Computed values

Sn2SiSe4 (Cm) by GGA-PBEsol (remark: doubtful: the gap is so narrow that the bands may be crossed or inverted) -> calculated E_g 0.1 eV
(010)-oriented SnAg2Se3 surface (Fdd2, No. 43), slab thickness = 19.2 Å by N12-SX -> calculated E_g 0.9 eV [experiment: bulk SnAg2Se3 (phase not stated): band gap = 0.81 eV (293 K, photoelectric gap, photoconductivity)]
(001)-oriented RuCs4O4 surface (I4/m, No. 87), slab thickness = 11.8 Å by HSE06 (remark: not the ground state) -> calculated E_g 1.9 eV
LiCaBi (Pnma), (010) surface, 11.7 Å film by HSE06 -> calculated E_g 0.9 eV
TaWMo2 (Immm), (010) surface, 6.7 Å film by PBEsol+DMFT -> calculated E_g 0.0 eV
Ta5S8 (C2/m, No. 12), isolated sheet, 1L nanosheet by r2SCAN+D3(BJ) -> calculated E_g 0.0 eV
TiNb2Se6 (C2/m, No. 12), isolated sheet, 1L nanosheet by r2SCAN+D3(BJ) -> calculated E_g 0.0 eV
Sc2Co3Si (P63/mmc) by HSE06 -> calculated E_g 0.0 eV
TaMoSe4 (Cm) by HSE12s+SOC -> calculated E_g 0.0 eV
CeCs2I6 (Fm-3m, No. 225) by HSEsol -> calculated E_g 1.9 eV
CdCl2-type CdBr2 (R-3m), sheet, 5 layers by HSE06@PBE -> calculated E_g 4.0 eV [experiment: bulk CdBr2 (R-3m): band gap = 4.5 eV]
(100)-oriented Co2SrGeP surface (I4mm, No. 107), slab thickness = 3.8 Å by HSE06 -> calculated E_g 0.0 eV
AgCu2, (11-20) film, about 8 Å thick ({211} on the underlying cubic axes), with Rh for the outermost Ag by HISS -> calculated E_g 0.0 eV
Ga3Mn (Fmmm, No. 69) by GGA-PBEsol -> calculated E_g 0.0 eV
NbRu6Al5 (Immm), (001) surface, 12.7 Å film by GGA-PBEsol -> calculated E_g 0.0 eV
(010)-oriented ordered InP0.25As0.75 surface (Cm, No. 8), slab thickness = 10.7 Å by HSE06 -> calculated E_g 1.4 eV
La3O8 (P-31m) by HSE06 -> calculated E_g 0.0 eV
Pt2IrCoSi2 (P-4m2, No. 115) by LDA -> calculated E_g 0.0 eV
BaLaCo2O5 (P4/mmm) by r²SCAN -> calculated E_g 0.0 eV
Ir5Ta3 (Pbam, No. 55) by LDA -> calculated E_g 0.0 eV
Cu2PSe4 (I-42m, No. 121) by HSE06 -> calculated E_g 0.0 eV
B5PAs2Sb2 (Imm2, No. 44) by HISS -> calculated E_g 1.3 eV
(11-20)-oriented AlGa3P3Sb surface (R3m, No. 160), slab thickness = 4.0 Å by sX-LDA -> calculated E_g 2.2 eV
(11-20)-oriented PbGaIO6 surface (P312, No. 149), slab thickness = 5.2 Å by r2SCAN+rVV10 -> calculated E_g 2.5 eV
(100)-oriented AlGa2LaMg surface (I-4m2, No. 119), slab thickness = 10.8 Å by r2SCAN+SOC -> calculated E_g 0.0 eV
Hg2CdMg2Te5 (C222, No. 21) by HISS -> calculated E_g 1.7 eV
(101)-oriented Ca3Sr4 surface (I4/mmm, No. 139), slab thickness = 9.1 Å by optB88-vdW -> calculated E_g 0.0 eV
In4Al5GaAs8Bi2 (C2, No. 5) by optB88-vdW -> calculated E_g 0.0 eV
(110)-oriented IrCs3H6 surface (Fm-3m, No. 225), slab thickness = 9.5 Å by HSE06 -> calculated E_g 2.5 eV
Sc2Ni2Zn, (010) film, about 8 Å thick (on the ordered crystal's own axes), with Pt for the outermost Ni by HISS -> calculated E_g 0.0 eV
(100)-oriented NiFeHf6 surface (I4/mmm, No. 139), slab thickness = 8.9 Å by HSE06 -> calculated E_g 0.0 eV
MoMnIrSi (F-43m) by r²SCAN (remark: doubtful) -> calculated E_g 0.0 eV